Computed values

We ran sX-LDA on ordered InP₀.₈Sb₀.₂ (R3m) and found that its calculated band gap is 0.00 eV. When OsTiTe (F4̄3m) is calculated with r2SCAN (remark: doubtful: two programs disagree under PBEsol), the calculated band gap is 0.87 eV.